First-principles data

Q: What does ωB97M-V//ωB97X-D3(BJ) give for dissociative electron attachment to gas-phase Pt(CO)2(THF) yielding Pt(CO)2⁻ and tetrahydrofuran (thf: tetrahydrofuran) (remark: not checked against measurements)?
A: The minimum energy thermochemically required for the reaction at 0 K is -0.54 eV.